{"compound": "TMS-functionalized α-cristobalite SiO2(101) with 2.4 O-TMS and 2.4 OH per nm²", "system": "surface C atom (bonded to 3 H, and to O of the adsorbate; 1.3 Å below the adsorbate-free surface's top heavy atom) beside reacted RuO4 (turned into CH3O4Ru (with CH3 from the slab, on Si)), coverage 0.61 per nm²", "method": "r²SCAN on r²SCAN+rVV10 geometries", "remark": "one of several forms of this termination; other products may be lower", "net Bader charge of the carbon atom in the ground state [e]": 0.42, "Bader charge of C with the core hole (hole charge included) [e]": -0.63}
{"compound": "clean TiN(100) slab", "system": "C atom (in C5H9O2; bonded to 2 O and C) of reacted tBuCOOH (split into C5H9O2 (on Ti) and H (on Ti)), coverage 0.86 per nm²", "method": "r²SCAN on r²SCAN+rVV10 geometries", "remark": "other products may be lower", "net Bader charge of the carbon atom in the ground state [e]": 1.63, "Bader charge of C with the core hole (hole charge included) [e]": 0.42, "Bader electrons gained by the adsorbate upon core-hole creation (overestimates the charge transfer)": 0.91}
{"compound": "hydroxylated monoclinic HfO2(-111), with 2.3 terminal OH and 2.3 bridging OH per nm²", "system": "C atom (in C13H17HfO; bonded to 3 H and O) of the adsorbed product of the step O-H* + Hf(MeCp)2Me(OMe) → O-Hf(MeCp)2(OMe)* + CH4, coverage 0.76 per nm²", "method": "r²SCAN on r²SCAN+rVV10 geometries", "remark": "the product may have lower forms", "net Bader charge of the carbon atom in the ground state [e]": 0.45, "Bader charge of C with the core hole (hole charge included) [e]": -0.62, "Bader electrons gained by the adsorbate upon core-hole creation (overestimates the charge transfer)": 0.15}
{"compound": "hydroxylated α-Al2O3(0001) (15.3 bridging OH/nm²)", "system": "C atom (in CH4AlO; bonded to 3 H and Al) of the adsorbed product of the step O-AlMe2* + H2O → O-AlMe(OH)* + CH4 (earlier: AlMe3 monomer binds at O-H and loses Me as CH4), coverage 0.73 per nm²", "method": "r²SCAN on r²SCAN+rVV10 geometries", "remark": "the product may have lower forms", "net Bader charge of the carbon atom in the ground state [e]": -0.64, "Bader charge of C with the core hole (hole charge included) [e]": -1.33, "Bader electrons gained by the adsorbate upon core-hole creation (overestimates the charge transfer)": 0.10}